K$_{2}$ScSbTe$_{4}$ (space group P2/m)
functional: optB86b-vdW
mean electron effective mass: 0.21 electron masses

MgSc$_{2}$HfO$_{6}$ (space group R3)
functional: PBEsol
remark: doubtful
mean electron effective mass: 2.12 electron masses

LaYTa$_{2}$O$_{8}$ (space group P2)
functional: LDA
mean electron effective mass: 1.63 electron masses

Be$_{2}$Ge$_{2}$P$_{3}$Bi (space group C2)
functional: HSE06
mean electron effective mass: 0.31 electron masses

Rb$_{4}$MgP$_{2}$ (space group R$\bar{3}$m)
functional: PBEsol
mean electron effective mass: 0.21 electron masses

CsKLi$_{2}$ZrS$_{4}$ (space group P2)
functional: r²SCAN
remark: doubtful
mean electron effective mass: 1.45 electron masses

CaMg$_{3}$As$_{2}$N$_{6}$ (space group P1)
functional: r2SCAN+D4
mean electron effective mass: 0.30 electron masses

Ba2PbSnSe3S (space group Pm)
functional: PBEsol
mean electron effective mass: 0.24 electron masses

Ca$_{3}$SbBr$_{3}$ (space group Pm$\bar{3}$m)
functional: PBEsol
mean electron effective mass: 0.37 electron masses

ZnAlPS (space group R3m)
functional: PBEsol+U
remark: doubtful
mean electron effective mass: 0.21 electron masses

CdHg$_{2}$ZnTe$_{2}$S$_{2}$ (space group Amm2)
functional: HISS
mean electron effective mass: 0.10 electron masses

Na4H4TeS3 (space group Cm)
functional: r2SCAN+D3(BJ)
mean electron effective mass: 0.27 electron masses

BiSb3S4Br4 (space group P1)
functional: HSE06+D3(BJ)
mean electron effective mass: 0.29 electron masses

NaSrP (space group F$\bar{4}$3m)
functional: r²SCAN
mean electron effective mass: 0.24 electron masses

ScInAl$_{2}$N$_{4}$ (space group C2/m)
functional: LDA
mean electron effective mass: 0.57 electron masses

Ra$_{2}$SrBr$_{6}$ (space group P$\bar{6}$2m)
functional: AM05
mean electron effective mass: 0.40 electron masses

CsLi2P (space group R-3m)
functional: PBEsol
mean electron effective mass: 0.25 electron masses

Zr3S2Se4 (space group R3)
functional: LDA
mean electron effective mass: 0.51 electron masses

K$_{2}$Rb$_{2}$SSe (space group P4mm)
functional: MS2
mean electron effective mass: 0.33 electron masses

KAlC$_{2}$O$_{6}$ (space group R$\bar{3}$)
functional: r²SCAN
mean electron effective mass: 1.27 electron masses

Ga$_{6}$N$_{5}$As (space group P31m)
functional: N12
mean electron effective mass: 0.15 electron masses

ordered Li$_{2}$S$_{0.5}$Se$_{0.5}$ (space group P4/mmm)
functional: r²SCAN
mean electron effective mass: 0.37 electron masses

K$_{2}$CdFCl$_{3}$ (space group Immm)
functional: r²SCAN
mean electron effective mass: 0.48 electron masses

Cs$_{4}$Sr$_{4}$AsPBi$_{2}$ (space group I4mm)
functional: vdW-DF3-opt1
mean electron effective mass: 0.19 electron masses

La$_{3}$BiO$_{3}$ (space group C2/m)
functional: r²SCAN
remark: doubtful
mean electron effective mass: 0.83 electron masses

Cu$_{2}$GaAlO$_{4}$ (space group P$\bar{3}$m1)
functional: PBEsol+U+D3
mean electron effective mass: 0.49 electron masses

Na$_{4}$Ag$_{2}$PSb (space group Amm2)
functional: MS1
mean electron effective mass: 0.27 electron masses

Cd$_{3}$InGa$_{2}$Sb$_{3}$S$_{3}$ (space group Cm)
functional: r²SCAN
mean electron effective mass: 0.08 electron masses

PbMoSe$_{4}$ (space group I4$_{1}$/a)
functional: r²SCAN
remark: doubtful
mean electron effective mass: 2.30 electron masses

SnGeHgO2Cl2 (space group Cm)
functional: PBEsol
mean electron effective mass: 0.53 electron masses

Rb4SnGe3Sb2Bi2 (space group Cm)
functional: HISS
mean electron effective mass: 0.08 electron masses

Sn$_{3}$Se$_{4}$TeS (space group Cm)
functional: optB88-vdW
remark: doubtful: the gap is so narrow that the bands may be inverted
mean electron effective mass: 0.27 electron masses